Simulation summary

compound, system, functional, remark, result
V_O near the interface of m-HfO2 (001) over amorphous SiO2, "0.8 Å into the monoclinic HfO2 from interface 2, total charge 0, reaction: among the atoms of the O vacancy + H2, a step that forms Hf-H", HISS, one path at one site in one model; a more direct path may be much lower; a doubtful saddle; no saddle lies above both ends; not checked against measurements, barrier height for the reverse reaction 1.73 eV
β-ZrF4(100) with one added ZrF4 unit, "reaction Zr* + F* + Hacnac(g) → Zr(acnac)* + HF(g) (acnac = 4-iminopent-2-en-2-olate) at the added Zr atom (originally bonded to 6 F), surface area of 1.54 nm² per cell", HSE06-D3(BJ)//r2SCAN+rVV10, not checked against measurements, reaction energy of ligand uptake -0.82 eV
N-on-O substitutional defect near the amorphous Al2O3/amorphous InGaZn4O7 heterointerface, "z = 0.3 Å into amorphous Al2O3, with z = 0 at interface 1", HSE, one site in one model; this method missed its lab check, (+1/-1) charge transition level above the VBM of amorphous InGaZn4O7 1.25 eV
the gas-phase dissociation LaH(NMe2)2 → LaH(NMe2) + NMe2, -, r2SCAN-D4//ωB97X-D3(BJ), not checked against measurements, BDE at 0 K 3.33 eV
fluorite CaF2, "F_i-F_i associate, most stable geometry for each charge state", r²SCAN, the spin is unsure; the supercell may bias an open shell's anisotropy; not checked against measurements, "biaxial strain coefficient of the defect formation energy ((001) plane, tensile positive), lowest value over all orientations, charge state +1, Fermi energy at the valence-band edge -160 meV/%; biaxial strain coefficient of the defect formation energy ((001) plane, tensile positive), highest value over all orientations, charge state +1, Fermi energy at the valence-band edge -137 meV/%; lowest slope of formation energy vs. tensile strain among defect orientations, uniaxial stress along [110], charge +1, Fermi level at the valence band maximum -50 meV/%; maximum strain derivative of the defect formation energy over orientations, uniaxial tension along [110], charge state +1, Fermi level at the VBM -23 meV/%"
Ru(0001) with hcp-site O at one-quarter-monolayer coverage in a (2×2) arrangement, "band of the symmetric In-C stretch of CH3 bonded to In (one mode per cell) at the reacting site after the step InMe3 → InMe2* + Me*, in-plane cell area of 1.0 nm²", GGA-PBEsol, such values missed their lab check in r2SCAN+rVV10; another conformer than in r2SCAN+rVV10; the product may have lower forms, harmonic frequency ω 476 cm^-1
[Sn(NH3)(OH)(H2O)2]+ in water, "distorted seesaw, singlet", B3LYP-D4/C-PCM with no outer waters, -, Sn–N distance to coordinated ammonia 2.309 Å; bond distance between tin and the hydroxyl oxygen 2.079 Å; Sn–OH2 bond length 2.558 Å
polar Pca2₁ phase of Hf0.5Zr0.5O2 with 3.12 cat.% Ge and 3.12 cat.% Ce, "no applied stress, random alloy modelled by one Hf15Zr15GeCeO64 SQS, single-domain, axis convention: 1 the longest axis, 3 parallel to P on the fluorite-referenced branch", r2SCAN+rVV10, not checked against measurements, "piezo coefficient d33 -2.5 pm/V; piezo coefficient d31 -3.3 pm/V; piezo coefficient d32 -2.3 pm/V; piezo coefficient d15 -3.1 pm/V; piezo coefficient d24 8.3 pm/V; film piezoelectric modulus d33,f under substrate clamping, along c -4.22 pm/V"